DFT results

compound  functional  first product's Hirshfeld charge on indium [e]  newly formed H–F bond distance in product 2 [Å]  second-product Mayer bond order for the newly created H–F bond
InF₂ + HF abstraction channel of the gas-phase H + InF₃ reaction  ωB97X-D3(BJ)  0.71  0.93  0.97